Within BEEF-vdW, VWIr2 (Imma) (remark: doubtful: the cell and its end members may not have kept one structure) is found to have a VIr–WIr mixing energy (Cmmm endmembers as reference) of 18.44 meV per atom.